DFT results

When an ordered monolayer of the carboxylic acid C12H24O2 (R-COOH → RCOO* + ½ H2, R = undecyl) on (100) face of bare copper (5.26 molecules per nm², 2 per cell) is calculated with rev-vdW-DF2 (remark: this kind of calculation missed its lab check), the monolayer height, measured from the uncoated surface's highest atom to the molecules' highest atom with H omitted is 15.1 Å.
When the reaction O-SiH3* + H2O → O-SiH2(OH)* + H2 (co-reactant's ligand exchange; following O-H* + SiH3(NiPr2) → O-SiH3* + HNiPr2; the grafted Si is bonded to one O of the surface) on α-cristobalite SiO$_2$(101) with 4.9 Q3 silanols (single Si-OH) per nm² (1.63 nm² cell) is calculated with transition-state theory on ωB97M-V//r2SCAN+rVV10 (remark: r2SCAN+rVV10 missed its lab check on barriers), the log10 of the gas-surface reaction rate in s⁻¹ per free site at a reactant gas pressure of 1 Torr and 100 °C is -10.8, the log10 of the gas-surface reaction rate in s⁻¹ per free site at a reactant gas pressure of 1 Torr and 200 °C is -8.6, the log10 of the gas-surface reaction rate in s⁻¹ per free site at a reactant gas pressure of 1 Torr and 300 °C is -7.2, the log10 of the gas-surface reaction rate in s⁻¹ per free site at a reactant gas pressure of 1 Torr and 400 °C is -6.2, the base-10 logarithm of the rate constant (s⁻¹) at 100 °C, with the adsorbed state as the initial state is -7.7 and the base-10 logarithm of the rate constant (s⁻¹) at 200 °C, with the adsorbed state as the initial state is -3.9.
We ran RPBE on the point defect H$_\text{i}$ in B1 titanium monocarbide (in the lowest form on its migration path) (remark: not checked against measurements) and found that its algebraically smallest eigenvalue of P$_{ij}$, the elastic dipole tensor (positive if the crystal expands) is 2.2 eV, its P$_2$, elastic dipole tensor eigenvalue with P$_1$ ≤ P$_2$ ≤ P$_3$ (positive for expansion) is 5.2 eV and its maximum eigenvalue of the elastic dipole tensor P$_{ij}$ (positive = expansive) is 5.2 eV.
When a freestanding Hf$_{0.5}$Zr$_{0.5}$O$_2$ membrane with (110) faces and 8 cation layers, derived from the monoclinic P21/c polymorph (Hf and Zr in alternate planes, 1×2 cell, bare) is calculated with r2SCAN+rVV10 (remark: not checked against measurements), the mean bond length in cation plane 7 from the higher-E$_{vac}$ surface is 2.129 Å and the mean bond length in cation plane 8 from the higher-E$_{vac}$ surface is 2.072 Å.
We ran DD-PBE0 on r2SCAN+rVV10 geometries on rutile TiO2 with 1 Ga for Ti and 1 Sb for Ti in 8 formula units (lowest arrangement found, stress-free, space group Imm2) (remark: not checked against measurements) and found that its calculated VBM–CBM gap is 3.22 eV.
When a Cl atom (bonded to Ti, and to Ga of the surface) of intact adsorbed TiCl4 on bare amorphous InGaZnO4 (coverage 0.86 per nm²) is calculated with r2SCAN ΔSCF on r2SCAN+rVV10 geometries (remark: not checked against measurements; one small patch, and a learned potential made the glass), the Cl 2p3/2 binding energy shift relative to Cl bonded to Ti in gas-phase TiCl$_4$ is -1.29 eV, the initial-state contribution to the Cl 2p3/2 core-level shift relative to Cl bonded to Ti in gas-phase TiCl$_4$ is -0.03 eV and the Cl 2p3/2 core-level shift minus its initial-state part, relative to Cl bonded to Ti in gas-phase TiCl$_4$ is -1.26 eV.
We ran a mean-field microkinetic model on rev-vdW-DF2 (worse than guessing on published processes) on thermal ALD growth of RuAl on the aluminum-terminated (100) surface of RuAl by alternating exposures to RuH$_2$(PF$_3$)$_4$ (first) and Al(CH$_3$CH(CH$_2$)CH$_3$)3 (second) (doses: 10 Pa for 2 s then 100 Pa for 10 s, with 5 s purges) (remark: this model missed its lab check; growth from the precursor alone may be false; the cycles deposit an excess of the co-reactant's metal, with solid AlP favoured; the co-reactant alone keeps depositing its own metal) and found that its net Al gain per ALD cycle at a substrate temperature of 200 °C is 5.4 atoms/nm² and its net Ru gain per ALD cycle at a substrate temperature of 200 °C is 0.00 atoms/nm².
When gaseous ZrPhCl3 (name: trichloro(phenyl)zirconium) is calculated with ωB97M-V//ωB97X-D3(BJ), the Zr-centred 4d character of the orbital holding the additional electron in the structurally relaxed anion is 71 %, the C-centred 2p character of the orbital holding the additional electron in the structurally relaxed anion is 9 %, the Cl-centred 3p character of the orbital holding the additional electron in the structurally relaxed anion is 9 %, the Zr-centred 5s character of the orbital holding the additional electron in the structurally relaxed anion is 4 %, the excess-electron orbital weight outside the occupied free-atom shells (relaxed anion) is 6 % and the RMS orbital radius of the additional electron in the relaxed negative ion is 1.9 Å.
When the reactant complex of the gas-phase reaction Al(CH3CH(CH3)O)(CH3)2 + Si(NH2)4 → Al(NHSi(NH2)3)(CH3CH(CH3)O)(CH3) + CH4 (singlet; second reactant: a molecular model of an amino group; surface modeled: silicon nitride) is calculated with ωB97M-V//ωB97X-D3(BJ) (remark: not checked against measurements), the enthalpy at 298 K with respect to the infinitely separated reactants is -116.7 kJ/mol.
When the gas-phase ion-pair formation e⁻ + IrHF → IrH⁺ + F⁻ + e⁻ is calculated with PBE0-D3(BJ)//ωB97X-D3(BJ) (remark: not checked against measurements; a ground state's spin is unsure), the thermochemical threshold at 0 K is 9.43 eV.
When Y3Ni4B4C3 in I4/mmm (r2SCAN structure) is calculated with HSE06 + Boltzmann transport with a constant relaxation time (remark: the same calculation in r2SCAN missed its lab check on Hall coefficients for a constant mean free path), the ordinary low-field Hall coefficient R$_H$ for B ∥ a at 295 K (negative for electrons) is -4.96 ×10⁻¹⁰ m³/C, the ordinary Hall coefficient R$_0$ in the low-field limit (T = 295 K, H ∥ c, negative for electrons) is -3.44 ×10⁻¹⁰ m³/C and the directional mean of the ordinary Hall coefficient for ω$_{cτ}$ ≪ 1 at 295 K (R$_H$ < 0 for electrons) is -4.46 ×10⁻¹⁰ m³/C.
When charge-compensated Mg-doped tetragonal ZrO$_2$ (P42/nmc) with Mg on 6.25% of cation sites and vacancies on 3.12% of O sites (clamped to the polar phase's (111) plane at -2% biaxial strain, in its own lowest orientation, one quasi-random Zr30Mg2O62 cell) is calculated with r²SCAN (remark: not checked against measurements), the min(a$_{pc}$, b$_{pc}$, c$_{pc}$) is 5.087 Å, the intermediate edge length of the pseudocubic cell is 5.095 Å and the largest of the three pseudocubic cell lengths is 5.175 Å.